La3Ni7Cu2 (C2/m)
functional: HSE06
remark: doubtful: it includes the strain energy of another functional's geometry
E_f: -0.2 eV atom⁻¹

tetragonal K3OBr (P4/mbm)
functional: HSE06
calculated energy gap: 2.1 eV

tetragonal Ca2Pt3NiSi4 (P-4m2)
functional: HSE12s
near-Fermi-level density of states (DOS, window half-width ≈ 0.4 eV): 0.363 states/eV per atom

hexagonal Be2Re (P63/mmc)
functional: PBEsol
mean atomic volume: 10 Å^3/atom

tetragonal Mg3CdZn2O6 (P-4m2), La_Mg (site 2 of 2), 1 in 12
functional: r2SCAN
a-axis lattice constant: 3.354 Å
length of lattice vector c: 13.77 Å
average distance from the impurity site to the 4 nearest atoms: 2.246 Å
ΔV/V (per-atom volumes): 3.356 %

RbSr2O6I (R-3), Br substituting for I, 1 in 4
functional: r2SCAN
remark: doubtful
substitution energy: 4.8 eV

monoclinic V2Au (C2/m)
functional: GAM
calculated energy gap: 0.0 eV

VCo4Al5 (P4/mmm)
functional: r2SCAN+rVV10
mean atomic volume: 12 Å^3/atom

ZrSn2S2Se4 (Cm), sheet, 2 layers
functional: r2SCAN+D3(BJ)
calculated minimum direct band gap: 1.177 eV

Hf4AuS8 (F-43m), (001) surface, 10.4 Å film
functional: PBEsol
near-Fermi-level density of states (DOS, window half-width ≈ 0.2 eV): 0.259 states/eV per atom

hexagonal Sc3Zr3FeBi2 (P-62m)
functional: optB88-vdW
near-Fermi-level density of states (DOS, window half-width ≈ 0.4 eV): 1.215 states/eV per atom

tetragonal YPd3Au4 (I4/mmm)
functional: r2SCAN
a-axis lattice constant: 4.150 Å
length of lattice vector c: 16.22 Å
calculated density: 14.22 g/cm³
average nearest-neighbor distance: 2.834 Å
minimum atomic pair distance r_min: 2.800 Å

CdSnS2 (P4/mmm), Ga substituting for Sn, 1 in 8
functional: SCAN
near-Fermi-level density of states (DOS, window half-width ≈ 0.4 eV): 0.161 states/eV per atom

tetragonal ZrGeO4 (I41/amd), (110) slab, 9.5 Å film
functional: PBEsol
ionization potential (IP): 7.8 eV

Cu2CdSnTe4 (I-42m), Ta substituting for Cu, 1 in 8
functional: r2SCAN
remark: doubtful
substitution energy: 2.1 eV

monoclinic PtPdNi3 (C2/m), neutral Pt_Ni (next to 5 Ni, 5 Pd and 1 Pt), 30-atom cell
functional: r2SCAN
mean radial shift ⟨Δr⟩ of the defect's first neighbours (negative if inward): 0.052 Å
greatest distance moved by any host atom: 0.087 Å